gas-phase reaction Ti(NMe2)2(OiPr)2 → Ti(NMe2)(OiPr)2 + NMe2 by a collision-limit estimate on ωB97M-V//PBE0-D3(BJ) (remark: not checked against measurements; unsure, as CCSD(T) disagrees) → log10 of an upper bound on the high-pressure rate constant in s⁻¹ (200 °C) -11.8, log10 of an upper bound on the high-pressure rate constant in s⁻¹ (300 °C) -6.2, log10 of an upper bound on the high-pressure rate constant in s⁻¹ (400 °C) -2.3
the gas-phase reaction [Sn(OEt)4]2 → 2 Sn(OEt)4 by a collision-limit estimate on ωB97M-V//PBE0-D3(BJ) (remark: not checked against measurements) → log10 of an upper bound on the high-pressure rate constant in s⁻¹ (200 °C) 4.2, log10 of an upper bound on the high-pressure rate constant in s⁻¹ (300 °C) 7.1, log10 of an upper bound on the high-pressure rate constant in s⁻¹ (400 °C) 9.1
gas-phase reaction SbI → Sb + I by a collision-limit estimate on ωB97M(2)//PBE0-D3(BJ) (remark: not checked against measurements) → log10 of an upper bound on the high-pressure rate constant in s⁻¹ (200 °C) -7.5, log10 of an upper bound on the high-pressure rate constant in s⁻¹ (300 °C) -3.7, log10 of an upper bound on the high-pressure rate constant in s⁻¹ (400 °C) -1.0
gas-phase reaction BMe2(SMe) → BMe2 + SMe by a collision-limit estimate on ωB97M-V//PBE0-D3(BJ) (remark: not checked against measurements) → log10 of an upper bound on the high-pressure rate constant in s⁻¹ (200 °C) -30.3, log10 of an upper bound on the high-pressure rate constant in s⁻¹ (300 °C) -21.7, log10 of an upper bound on the high-pressure rate constant in s⁻¹ (400 °C) -15.6
gas-phase reaction [ScH3]2 → 2 ScH3 by a collision-limit estimate on ωB97M(2)//PBE0-D3(BJ) (remark: not checked against measurements) → log10 of an upper bound on the high-pressure rate constant in s⁻¹ (200 °C) -9.2, log10 of an upper bound on the high-pressure rate constant in s⁻¹ (300 °C) -4.3, log10 of an upper bound on the high-pressure rate constant in s⁻¹ (400 °C) -0.8
gas-phase reaction [InCl2(NEt2)]2 → 2 InCl2(NEt2) by a collision-limit estimate on CCSD(T)//PBE0-D3(BJ) (remark: not checked against measurements) → log10 of an upper bound on the high-pressure rate constant in s⁻¹ (200 °C) -6.9, log10 of an upper bound on the high-pressure rate constant in s⁻¹ (300 °C) -1.9, log10 of an upper bound on the high-pressure rate constant in s⁻¹ (400 °C) 1.6
gas-phase reaction YCl → Y + Cl by a collision-limit estimate on r2SCAN-D4//PBE0-D3(BJ) (remark: not checked against measurements) → log10 of an upper bound on the high-pressure rate constant in s⁻¹ (200 °C) -41.0, log10 of an upper bound on the high-pressure rate constant in s⁻¹ (300 °C) -31.2, log10 of an upper bound on the high-pressure rate constant in s⁻¹ (400 °C) -24.3
the gas-phase reaction BCl(OiPr)2 → B(OiPr)2 + Cl by a collision-limit estimate on ωB97M(2)//PBE0-D3(BJ) (remark: not checked against measurements) → log10 of an upper bound on the high-pressure rate constant in s⁻¹ (200 °C) -39.6, log10 of an upper bound on the high-pressure rate constant in s⁻¹ (300 °C) -29.6, log10 of an upper bound on the high-pressure rate constant in s⁻¹ (400 °C) -22.6
gas-phase reaction SiH3(NMe2) → SiH3 + NMe2 by a collision-limit estimate on PBE0-D3(BJ) (remark: not checked against measurements) → log10 of an upper bound on the high-pressure rate constant in s⁻¹ (200 °C) -20.3, log10 of an upper bound on the high-pressure rate constant in s⁻¹ (300 °C) -13.5, log10 of an upper bound on the high-pressure rate constant in s⁻¹ (400 °C) -8.8
gas-phase reaction HfCl3(NCO) → HfCl3 + NCO by a collision-limit estimate on PBE0-D3(BJ) (remark: not checked against measurements) → log10 of an upper bound on the high-pressure rate constant in s⁻¹ (200 °C) -38.2, log10 of an upper bound on the high-pressure rate constant in s⁻¹ (300 °C) -28.3, log10 of an upper bound on the high-pressure rate constant in s⁻¹ (400 °C) -21.4
the gas-phase reaction AlCl3(NHMe2) → AlCl3 + HNMe2 by a collision-limit estimate on ωB97M(2)//PBE0-D3(BJ) (remark: not checked against measurements) → log10 of an upper bound on the high-pressure rate constant in s⁻¹ (200 °C) -1.6, log10 of an upper bound on the high-pressure rate constant in s⁻¹ (300 °C) 1.9, log10 of an upper bound on the high-pressure rate constant in s⁻¹ (400 °C) 4.3
gas-phase reaction Fe(OAc)3 → Fe(OAc)2 + OAc by a collision-limit estimate on ωB97M(2)//PBE0-D3(BJ) (remark: not checked against measurements) → log10 of an upper bound on the high-pressure rate constant in s⁻¹ (200 °C) -11.2, log10 of an upper bound on the high-pressure rate constant in s⁻¹ (300 °C) -5.9, log10 of an upper bound on the high-pressure rate constant in s⁻¹ (400 °C) -2.1